Q: What does r2SCAN meta-GGA give for N on O's site in amorphous In-Ga oxide (In:Ga = 1:5) (remark: a learned potential made the glass; not checked against measurements, and a related check on crystals missed)?
A: The standard deviation of the ε(+1/-1) transition level across defect sites is 0.33 eV and the intersite standard deviation of the height of the (+1/-1) level above the top of the valence band is 0.30 eV.

Task: estimate the PBEsol on HSE06 geometries result for S on N's site next to Sc on Al's site in wurtzite AlN [P63mc] (charge 0, spin 1/2, about Cs symmetry, nucleus: Al with 3 N at 1.85 to 1.87 Å and 1 S at 2.19 Å, 3.71 Å from the atom with the most spin, mean of 2 alike) (remark: rough, as it's sensitive to the k-mesh; the isotropic part lacks core polarization).
Answer: isotropic component of the aluminum-27 hyperfine interaction 4.36 MHz and axial part b of the aluminum-27 hyperfine interaction (A∥ = A_iso + 2b) 1.32 MHz

Task: estimate the rev-vdW-DF2 result for W impurity at the coincidence-matched Mo(110)/bilayer-graphene heterointerface (one solute atom per 1.12 nm², matched at 16:22 surface cells, rotated by 6.2°, graphene strained by -0.1% and -2.6%) (remark: not checked against measurements; an idealized interface, with no sites tried inside the graphene).
Answer: segregation energy at the preferred site with respect to the substitutional position in bulk Mo (negative = exothermic) -0.01 eV

Q: What does ωB97M-V/SMD//B3LYP-D4 give for the aqueous cleavage of the Si-H bond in SiH2(NH2)-H (cluster model of H-rich nitride or polysilazane) by OH⁻ (3 further explicit waters, etchant at 1 mol/L, associative path) (remark: this method missed its lab check)?
A: The ΔG(separated reactants → reactant complex) at 25 °C is 30.5 kJ/mol, the relative Gibbs energy of TS1 (Si-O formation, 25 °C, separated reactants taken as zero) is 45.0 kJ/mol, the Gibbs free energy of the first intermediate (adduct) relative to the separated reactants at 25 °C is 21.4 kJ/mol, the G_rel of the 2nd TS (H transfer, 25 °C, reference: reactants at infinite separation) is 39.4 kJ/mol, the relative free energy at 25 °C of the adduct formed as the second intermediate, with the sum of the isolated reactants set to zero is 9.4 kJ/mol and the Gibbs energy ΔG of transition state 3 (silicon–oxygen bond formation) at 25 °C with respect to the reactants at infinite separation is 40.7 kJ/mol.

Q: What does r2SCAN+rVV10 give for polar o-HfO2 co-doped on the cation sublattice with La (3.12%) and P (3.12%) (stress-free, one quasi-random Hf30LaPO64 cell, uniform polarization reversal with the polar and spacer layers swapping roles)?
A: The average anion displacement during polarization switching, measured against the cations is 0.509 angstrom and the effective charge per anion over the polarisation reversal path is -1.91 e.

Q: What does TASK on r2SCAN geometries give for rutile-phase GeO2 (space group P42/mnm) with 6.25% of the Ge atoms replaced by W (2.2×10²¹ cm⁻³) (periodic array of neutral dopants, at the undoped r2SCAN lattice, site symmetry mmm, no spin-orbit coupling) (remark: not checked against measurements; another form is close in energy, and other methods may prefer it)?
A: The W character at the bottom of the conduction band is 0.8 % and the CBM exchange splitting ΔE_ex (minority − majority) is 0.053 eV.

Q: What does transition-state theory on r2SCAN+rVV10 give for the reaction Ge-Ge + H2O → Ge-OH + H-Ge of one molecule with one Ge-Ge bond in non-crystalline GeSe (at one 2.56 Å bond picked as typical, with the attacked Ge bonded to 1 Se and 2 Ge, and the leaving Ge to 1 Se and 3 Ge at angles of 98°, 128° and 132° to the bond) (remark: not checked against measurements; a learned potential made the glass; other bonds change too; may be several orders of magnitude too high; includes the molecule's move from another atom, where it may react more easily; the attacked bond doesn't fully break; no tunnelling or back reaction)?
A: The log10 of the first-order rate constant in s⁻¹ at 25 °C for a molecule adjacent to the bond is -13.9.

Task: estimate the HSE06 hybrid DFT result for Rh on Zr's site in HfZrO4 [P-1] (an ordered alloy, with the pure elements as reservoirs) (remark: a hybrid suits this metal reservoir poorly; not checked against measurements).
Answer: defect formation energy ΔH_D,q (q = -3, E_F = E_V) 20.05 eV

Q: What does ωB97X-D3(BJ) give for gaseous MoO2H(iPr-amd)⁺ (doublet, rearranged, cation of: (N,N'-diisopropylacetamidinato)hydridodioxomolybdenum)?
A: The closest Mo-O distance is 1.646 angstrom, the closest Mo-H distance is 2.634 angstrom and the closest Mo-N distance is 2.005 angstrom.

Task: estimate the PBEsol on r2SCAN geometries result for Nb migration by the vacancy mechanism in Ni2Al3 [P-3m1] (on Al's site, paired with a vacancy of Al) (remark: not checked against measurements; a lower resting form in this method isn't counted; a structure wasn't relaxed in its final electronic state; an upper bound; activation energies built on it missed their lab check).
Answer: E_m in the (001) plane 0.80 eV, upper-bound activation energy for migration in three dimensions 1.15 eV and highest saddle-point energy for solute jumps, relative to the most stable solute–vacancy pair 0.75 eV

Task: estimate the r2SCAN+rVV10 result for Mg-Ge co-doped wurtzite AlN with 4.17% Mg and 4.17% Ge on the cation sites (stress-free, one quasi-random Al44Mg2Ge2N48 cell, lowest unconstrained path found for polarization reversal in 48 formula units) (remark: not checked against measurements).
Answer: ferroelectric switching barrier 91.2 meV per formula unit

Q: What does PBEsol ΔSCF on r2SCAN+rVV10 geometries give for a C atom (bonded to H and 2 C, and to Co of the surface; one of 2 alike) of intact adsorbed CpH on bare CoSi2(111), ending in a Si-Co-Si trilayer (coverage 0.91 per nm²) (remark: not checked against measurements)?
A: The core-level C 1s binding-energy shift (relative to C bonded to H and 2 C in gaseous CpH, C-C 1.35 to 1.46 Å, after adding the adsorbate-free surface's work function) is -1.06 eV.

Q: What does harmonic transition-state theory on r2SCAN+rVV10//rev-vdW-DF2 give for the reaction Ir(C2H4)2(Cp)* → Ir(cyclo[CCHCHCHCH])(C2H4)2* + H* on Ir(111) precovered with 3.7 NH per nm² (1.61 nm² cell) (remark: the same calculation in rev-vdW-DF2 missed its lab check on clean surfaces' barriers; the layer has a lower arrangement that the search missed; the layer rearranges into a lower form than its reference; the search may have missed a lower arrangement of the layer; any barrier to entering the layer is left out; may be too fast, as any rise to the separated fragments isn't counted)?
A: The log10(reaction probability per collision from the gas) at 300 °C, site blocking by the layer ignored is 0.0.

Task: estimate the r2SCAN+rVV10 result for the etch step (*N)2(*NH)Si(SH) + HF(g) + H2O(g) → (*N)2SiF(SH) + *NH2 + H2O(g) (HF breaking the Si-N back bond (to *NH), with H2O as the proton's relay) on β-phase Si3N4 (0001) surface functionalized with NH2 at 6.0 groups/nm² and NH at 6.0 groups/nm² (1.50 nm² cell) (remark: the path runs on past a lower adduct).
Answer: equilibrium length of the product's new Si-F bond 1.67 angstrom and equilibrium length of the product's new N-H bond 1.00 angstrom

Q: What does HISS give for a Co_Ti center in rutile titanium dioxide (net spin 2 μB at charge +1 and 1 μB at charge 0) (remark: one charge is never the lowest (negative U); the same atoms are lower as another defect; depends on the cell's size; the host itself traps this carrier about as well; this method missed its lab check)?
A: The ε(0/+) − E_v is 1.20 eV and the E_c − ε(0/+) is 2.96 eV.

Task: estimate the r2SCAN meta-GGA result for a Ga atom (bonded to 5 O; 3.47 Å from the defect) at an O vacancy with two H 3.5 and 4.1 Å away (charge 0; as two H on metals; the missing O was bonded to 1 In and 2 Ga; the metals nearest to the vacant site are Ga at 2.0 Å, In at 2.0 Å, Ga at 2.3 Å, In at 3.0 Å and In at 3.5 Å) in amorphous indium gallium oxide with an atomic In:Ga ratio of 1:2 (remark: such values missed their lab check; a learned potential made the glass).
Answer: ⁷¹Ga quadrupolar coupling constant C_Q 14.2 MHz and EFG asymmetry parameter η 0.07

Q: What does r2SCAN molecular dynamics give for the recoil ejection of TiO from the surface of TiN(100) partially O-substituted on the N sublattice at 5.6 per nm², initially bare (kick along the outward normal to the group TiO as a whole with ligands that it shared with its neighbours, which has 3 Ti-N, 1 Ti-O and 4 O-Ti bonds to the surface and whose Ti lies 0.27 Å below the highest atom, 0.71 nm² cell at 0 K, one trajectory after a recoil of 11.17 eV)?
A: The height gain of the TiO after 101.69 fs is 3.51 angstrom, the height gain of the TiO after 132.32 fs is 4.01 angstrom and the height gain of the TiO after 166.22 fs is 4.53 angstrom.

Q: What does r2SCAN meta-GGA give for C on O's site with added H near the interface of amorphous HfO2 on amorphous InGaZn4O7 (0.2 Å into the amorphous HfO2 from interface 1) (remark: one site in one model; includes a wider rearrangement of the stack; its depth differs with its charge; not checked against measurements)?
A: The energy gain on capture of a free H atom (positive if bound) without change of the charge state 0 is 2.02 eV.

Q: What does DD-r2SCAN give for Hg on Ti's site in tetragonal SrTiO3 [I4/mcm] (net spin 0 μB at charge 0 and 1 μB at charge -1, in a metastable form at charge 0) (remark: one charge is never the lowest (negative U); depends on the cell's size; may include a distortion of the host itself; such values missed their lab check)?
A: The vertical photoluminescence energy for electron capture at charge 0 is 1.34 eV, the vertical optical ionization energy, electron to the conduction band, initial charge state -1 is 3.61 eV, the vertical luminescence energy for valence-band hole capture, initial defect charge -1 is 0.14 eV and the vertical valence-band-to-defect transition energy, initial charge 0 is 2.41 eV.

Task: estimate the ωB97M-V/SMD//B3LYP-D4 result for the intermediate in the aqueous cleavage of the Si-Si bond of SiH-Si at a corner of a ten-atom cage cut from silicon and capped with H, as on a (111) face (a cluster model of silicon) by water (helped by NH3) (3 further explicit waters, etchant at 1 mol/L, direct path with no adduct; at this point: with the bond broken and a new group on the center).
Answer: Si–Si(leaving group) Wiberg bond index 0.37, central Si atomic charge (IAO) 0.57 e, intrinsic atomic orbital (IAO) charge of the departing silicon -0.16 e and WBI(Si–O, new bond) 0.55

Q: What does HSE06 (partly with r2SCAN force constants) + T-matrix and Boltzmann transport give for a Hf_B center in zinc blende boron arsenide (charge -1, Hf relaxed off the site, like an interstitial beside a vacancy, no free-carrier scattering, 1e20 defects/cm³) (remark: the same calculation in r2SCAN missed its lab check on dopants that give free carriers; may not be converged in the phonon mesh; rough, as its electronic state depends on the k-points; rough, as a distortion around the defect is nearly unstable)?
A: The reduction in lattice thermal conductivity at 300 K is 97 % and the defect contribution to the thermal resistivity at 300 K is 19 m K/kW.

Q: What does ωB97M-V/C-PCM//B3LYP-D4 give for the reaction of H3PO4 with GeCl(OH)2–OGeH3 (model compound for GeO2) that cleaves the Ge–O linkage in aqueous solution (3 further explicit waters, etchant at 1 mol/L, associative path) (remark: this method missed its lab check)?
A: The Gibbs free energy of the first intermediate (adduct) relative to the separated reactants at 25 °C is -6.1 kJ/mol.

Q: What does DFT (PBEsol) give for the band of the O-H stretch of weakly hydrogen-bonded OH bonded to Hf and Si (one mode per cell) at the reacting site before the step O-H* + (O)2HfCl2* → (O)3HfCl* + HCl (earlier: HfCl4 binds at O-H and loses Cl as HCl, then the grafted group loses Cl as HCl to another O-H) on amorphous SiO2 with 4.1 OH per nm² (1.5 nm² cell) (remark: one small patch, and a learned potential made the glass)?
A: The mean length of the bonds involved in the stretch is 0.986 angstrom.

Q: What does r2SCAN meta-GGA give for a Ga atom (bonded to 4 O; 3.54 Å from the defect) at an O vacancy with one H 3.4 Å away (charge -1; as H on metal; the missing O was bonded to 3 In and 1 Zn; the metals nearest to the vacant site are Ga at 1.6 Å, In at 1.7 Å, In at 2.4 Å, Zn at 3.0 Å and In at 3.6 Å) in In-Ga-Zn oxide (amorphous, 2:1:1 metal atomic ratio) (remark: such values missed their lab check; a learned potential made the glass; metals trap two of the electrons, and in HSE06 such forms are almost never as stable as charge +1)?
A: The ⁷¹Ga quadrupolar coupling constant C_Q is -11.1 MHz and the EFG asymmetry parameter η is 0.54.

Q: What does LAK on r2SCAN geometries give for a Zn atom (bonded to 4 O; 3.46 Å from the defect) at interstitial H (charge -1; as a hydroxyl; nearest metals Ga at 2.4 Å, Zn at 2.7 Å, Ga at 2.7 Å, Ga at 3.0 Å and Zn at 3.1 Å) in amorphous gallium zinc oxide with an atomic Ga:Zn ratio of 2:1 (remark: such values missed their lab check; a learned potential made the glass; metals trap two of the electrons)?
A: The ⁶⁷Zn NMR quadrupolar coupling parameter C_Q is 24.3 MHz.

Q: What does r2SCAN meta-GGA give for an added carbon atom in amorphous W4N (in one cell, at the most stable site, with nearby atoms W 2.09, W 2.17, W 2.18, W 2.28, W 2.33, W 2.37, W 2.43 Å away, without zero-point energy) (remark: not checked against measurements; a cell of the glass isn't fully settled; a learned potential made the glass)?
A: The per-atom solution energy at the ground-state site, relative to diamond is -0.75 eV.

Q: What does r2SCAN+rVV10 give for the reaction Si2H6(g) → SiH3* + SiH3* (dissociative adsorption; SiH3 goes to the Ge atom and SiH3 to the Sn atom) at neighbouring atoms of two dimers in one row (bare Ge and bare Sn) on otherwise H-terminated Ge(001)-(2×1) (2.56 nm² cell)?
A: The formed Si-Ge bond length in the final state (FS) is 2.37 angstrom and the formed Si-Sn bond length in the final state (FS) is 2.58 angstrom.

Q: What does DD-PBE0 on HSE06 geometries give for the F_N–Mn_Ga center in hexagonal gallium nitride (charge -1, spin 5/2, about C1 symmetry, nucleus: Ga with 3 N at 1.96 to 2.03 Å and 1 F at 2.13 Å, 3.17 Å from the atom with the most spin) (remark: the isotropic part lacks core polarization)?
A: The A_iso(⁶⁹Ga) is 30.1 MHz and the axial hyperfine coupling constant b of ⁶⁹Ga (with A∥ = a + 2b) is 1.28 MHz.

Task: estimate the rev-vdW-DF2 result for the band of the antisymmetric Si-C stretch of C bonded to four Si (the higher in wavenumber of 2 such; one mode per cell) at the reacting site after the step Si2H6(g) → Si2H5* + H* (at the two atoms of one dimer (bare Si and bare C)) on bare silicon (001) surface with a 2×1 reconstruction (2.4 nm² cell) (remark: the product may have lower forms; less sure, as it couples to atoms that were held).
Answer: band position (harmonic approximation) 614 1/cm

Task: estimate the r2SCAN+rVV10 result for a C monomer on Nb(110) (remark: not checked against measurements; the adatom is metastable, as it's lower once it enters or rearranges the surface).
Answer: E_ads (vs. isolated atom, negative = bound) -8.513 eV

Q: What does r2SCAN+rVV10 give for an orthorhombic (Pca2_1) Hf0.5Zr0.5O2(001) ferroelectric capacitor with O-terminated RuO2(100) electrodes at zero bias (8 cation planes thick, ordered alloy, rutile RuO2 strained to fit the film, abrupt single-domain model, polarization counted from cubic fluorite, with 1 O removed for each outermost cation at its top interface, polarized away from the top interface) (remark: not checked against measurements; an electrode reconstructed; sensitive to spin)?
A: The electric field across the film thickness (negative when opposing the polarisation) is -2.3 MV/cm.

Task: estimate the PBEsol on HSE06 geometries result for a Nb_Al center in alpha-alumina [R-3c, No. 167] (charge +1, spin 1/2, about C1 symmetry, nucleus: Al with 6 O at 1.84 to 1.98 Å, 3.29 Å from the atom with the most spin).
Answer: quadrupole coupling constant C_Q(²⁷Al) 2.24 MHz and net spin within the atom's Voronoi cell 0.006 electrons